Simulation summary

CaBe2Ge2-type As2LaNi2 was studied in r2SCAN, where its Re(ε) at 633 nm equals 2.9 and its imaginary dielectric function ε2(633 nm) equals 14.

Within r2SCAN+U, NiO4SrY (I4mm, No. 107) is found to have a Re(ε) at 633 nm of 3.0 and an imaginary dielectric function ε2(633 nm) of 2.0.

Within r2SCAN, Mg2Pd2Zn15 (R-3m) is found to have a Re(ε) at 633 nm of -23 and an imaginary dielectric function ε2(633 nm) of 28.

Sr2MgPt3Ge4 (P-4m2) was studied in r2SCAN, where its Re(ε) at 633 nm equals -7.2 and its imaginary dielectric function ε2(633 nm) equals 12.